With r2SCAN meta-GGA, we obtain for L10 NiCu (P4/mmm) a volume of 10.9 Å³/atom.

Calculations on Y3Bi4O8Cl5 (P4mm) with r2SCAN+rVV10 yield a calculated band gap of 1.12 eV.

Calculations on Bi3O4I (P4/mmm) with an optimally tuned hybrid (PBE-based) yield a tuned share of exact exchange at short range of 36.1 % and a spread of the Wannier function that it's tuned on of 2.80 Å².

Calculations on GaSbCl6 (Cc) with HSE06 hybrid DFT yield a calculated least direct gap of 4.37 eV.

Calculations on AgP2 (P21/c) with HSE06 hybrid DFT yield an energy of formation of -0.07 eV/atom. In the lab, it shows a formation enthalpy of -46.05 kJ/mol, or -0.1591 eV/atom.

Calculations on Cs2LuReH6 (Fm-3m) with r2SCAN+rVV10 yield a density of 7.42 g/cm³, an energy above competing phases of 486 meV/atom and a cohesive energy of 2.73 eV/atom.

Calculations on sodium tetrachloromercurate (Imma) with r2SCAN meta-GGA yield a shear modulus of 8.3 GPa and a Young's modulus of 22 GPa.

With HSE06 hybrid DFT, we obtain for KCuTe (P4/nmm) a calculated band gap of 1.76 eV.

Calculations on vacancy-ordered double perovskite Rb2PtBr6 (Fm-3m) with r2SCAN meta-GGA yield an electronic permittivity by r2SCAN of 3.97.

With DFT (PBE), we obtain for CsBaI3 (Pnma) a density of 3.80 g/cm³, an energy above competing phases of -1 meV/atom and a cohesive energy of 3.03 eV/atom. When CsBaI3 (phase not stated) is measured, the density is 4.8 g/cm³ (single crystal, Eu-doped).

With r2SCAN+rVV10, we obtain for Pb2PdBr6 (P2_1/c) a volume of 29.1 Å³/atom.

Calculations on Hg3Se2Cl2 (I2_13) with r2SCAN meta-GGA yield a net moment of 0.00 μB/atom.

Calculations on K3RuO3 (Cmcm) with r2SCAN meta-GGA yield a largest atomic moment of 0.49 μB, a magnetisation of 0.00 T and a lead of parallel spins over the best other order of -2 meV per magnetic atom.

Calculations on AcSeBr (P2_1/c) with HSE06 hybrid DFT yield a calculated least direct gap of 3.69 eV.

Calculations on GdBi3O6 (P2/c) with r2SCAN+rVV10 yield a largest atomic moment of 6.88 μB, a magnetisation of 0.00 T and a lead of parallel spins over the best other order of -1 meV per magnetic atom.

Calculations on Be3SbN3 (P-3) with r2SCAN+rVV10 yield a bulk modulus of 53 GPa.